Computed values

Task: estimate the DFT (LDA) result for Li2ZrI6 (space group R-3).
Answer: bulk modulus 20 GPa